Task: estimate the r2SCAN result for potassium ruthenium antimonide (K₂RuSb₂) (Ibam, No. 72).
Answer: density 4.03 g/cm³, energy above competing phases 152 meV/atom, cohesive energy 2.93 eV/atom and states at Fermi level 0.52 per eV per atom

Q: What does GW (G0W0 from HSE06) give for tetragonal BaC₂?
A: The calculated band gap is 4.27 eV.

Q: What does r2SCAN give for Th6Si2P (I4/mcm)?
A: The formation energy is -0.69 eV per atom.

Task: estimate the r2SCAN result for beryllium chromium molybdenum oxide (BeCrMoO₇) (P1, No. 1).
Answer: formation energy -2.06 eV per atom